{"formula": "amorphous Ga-Zn-O with Ga:Zn = 1:2", "case": "Ga atom (bonded to 4 O at 1.80 to 1.88 Å) (the 3rd highest in coupling of 3 such), defect-free, quenched sample 4", "xc": "DFT-r2SCAN", "remark": "such values missed their lab check; a learned potential made the glass", "nuclear quadrupole coupling constant C_Q of ⁷¹Ga [MHz]": -11.4, "η (EFG)": 0.85}
{"formula": "Ga₂O₃ in the amorphous state", "case": "Ga atom (bonded to 4 O; to 5 O without the defect; 2.07 Å from the defect) at an O vacancy holding one H (charge +1; as H on metal; the missing O was bonded to 3 Ga; nearest metals Ga at 1.9 Å, Ga at 2.1 Å, Ga at 2.1 Å, Ga at 3.0 Å and Ga at 3.2 Å)", "xc": "DFT-r2SCAN", "remark": "such values missed their lab check; a learned potential made the glass", "nuclear quadrupole coupling constant C_Q of ⁷¹Ga [MHz]": -23.9, "η (EFG)": 0.87}
{"formula": "InGaZnO₄ in the amorphous state", "case": "Ga atom (bonded to 5 O; 3.28 Å from the defect) at an O vacancy with one H 3.5 Å away (charge -1; as H on metal; the missing O was bonded to 3 In and 1 Zn; the metals nearest to the vacant site are Zn at 1.5 Å, Zn at 1.7 Å, Zn at 1.8 Å, Zn at 2.4 Å and Zn at 3.2 Å)", "xc": "DFT-r2SCAN", "remark": "such values missed their lab check; a learned potential made the glass; metals trap two of the electrons, and in HSE06 such forms are almost never as stable as charge +1; includes a lasting rearrangement of the glass", "nuclear quadrupole coupling constant C_Q of ⁷¹Ga [MHz]": -19.2, "η (EFG)": 0.14}
{"formula": "amorphous In-Ga-O with In:Ga = 2:1", "case": "Ga atom (neighbours O at 1.87, 1.91, 1.92, 1.92 and 2.17 Å; nearest metal Ga at 2.94 Å; 3.84 Å from the defect) at interstitial H (charge +1; as a hydroxyl; nearest metals In at 2.3 Å, In at 2.6 Å, In at 2.7 Å, In at 2.7 Å and Ga at 3.0 Å)", "xc": "HSE06 on r²SCAN geometries", "remark": "such values missed their lab check; a learned potential made the glass", "nuclear quadrupole coupling constant C_Q of ⁷¹Ga [MHz]": 22.3, "η (EFG)": 0.45}
{"formula": "amorphous In-Ga-O with In:Ga = 1:5", "case": "Ga atom (bonded to 4 O at 1.82 to 1.89 Å) (the 3rd highest in coupling of 5 such), defect-free, quenched sample 6", "xc": "DFT-r2SCAN", "remark": "such values missed their lab check; a learned potential made the glass", "nuclear quadrupole coupling constant C_Q of ⁷¹Ga [MHz]": -13.0, "η (EFG)": 0.55}
{"formula": "amorphous In-Ga-Zn oxide (In:Ga:Zn = 1:4:1)", "case": "Ga atom (bonded to 4 O at 1.84 to 1.85 Å), defect-free, quenched sample 4", "xc": "HSE06 on r²SCAN geometries", "remark": "such values missed their lab check; a learned potential made the glass", "nuclear quadrupole coupling constant C_Q of ⁷¹Ga [MHz]": 11.6}
{"formula": "amorphous In-Ga oxide (In:Ga = 1:2)", "case": "Ga atom (bonded to 5 O; 3.66 Å from the defect) at interstitial H (charge +1; as a hydroxyl; nearest metals Ga at 2.4 Å, In at 2.6 Å, In at 2.7 Å, In at 3.0 Å and Ga at 3.1 Å)", "xc": "HSE06 on r²SCAN geometries", "remark": "such values missed their lab check; a learned potential made the glass", "nuclear quadrupole coupling constant C_Q of ⁷¹Ga [MHz]": 23.5}
{"formula": "amorphous Ga-Zn-O with Ga:Zn = 1:1", "case": "Ga atom (bonded to 4 O; to 5 O without the defect; 3.49 Å from the defect) at interstitial H (charge -1; as H on metal; nearest metals Zn at 1.6 Å, Zn at 1.7 Å, Ga at 3.2 Å, Ga at 3.2 Å and Ga at 3.5 Å)", "xc": "LAK on r²SCAN geometries", "remark": "such values missed their lab check; a learned potential made the glass; usually not the lowest form at this charge; includes a lasting rearrangement of the glass", "nuclear quadrupole coupling constant C_Q of ⁷¹Ga [MHz]": 11.8}
{"formula": "amorphous Ga-Zn-O with Ga:Zn = 2:1", "case": "Ga atom (bonded to 4 O; 3.64 Å from the defect) at interstitial H (charge +1; as a hydroxyl; nearest metals Ga at 2.3 Å, Zn at 2.4 Å, Ga at 2.5 Å, Ga at 2.5 Å and Zn at 2.6 Å)", "xc": "DFT-r2SCAN", "remark": "such values missed their lab check; a learned potential made the glass", "nuclear quadrupole coupling constant C_Q of ⁷¹Ga [MHz]": -15.8, "η (EFG)": 0.69}
{"formula": "amorphous In-Ga-O with In:Ga = 1:1", "case": "Ga atom (bonded to 4 O; 2.92 Å from the defect) at interstitial H (charge -1; as a hydroxyl; nearest metals Ga at 2.6 Å, In at 2.7 Å, In at 2.9 Å, In at 2.9 Å and Ga at 2.9 Å)", "xc": "LAK on r²SCAN geometries", "remark": "such values missed their lab check; a learned potential made the glass; metals trap two of the electrons, and in HSE06 such forms are almost never as stable as charge +1", "nuclear quadrupole coupling constant C_Q of ⁷¹Ga [MHz]": -34.3}
{"formula": "amorphous Ga-Zn-O with Ga:Zn = 5:1", "case": "Ga atom (bonded to 5 O at 1.90 to 1.96 Å), defect-free, quenched sample 3", "xc": "HSE06 on r²SCAN geometries", "remark": "such values missed their lab check; a learned potential made the glass", "nuclear quadrupole coupling constant C_Q of ⁷¹Ga [MHz]": 19.6}
{"formula": "amorphous In-Ga-Zn oxide (In:Ga:Zn = 2:3:1)", "case": "Ga atom (bonded to 4 O; 3.29 Å from the defect) at an O vacancy (charge +2; the missing O was bonded to 2 In and 2 Ga; nearest metals Ga at 2.2 Å, In at 2.4 Å, In at 2.5 Å, Ga at 3.0 Å and Ga at 3.3 Å)", "xc": "HSE06 on r²SCAN geometries", "remark": "such values missed their lab check; a learned potential made the glass", "nuclear quadrupole coupling constant C_Q of ⁷¹Ga [MHz]": 22.4}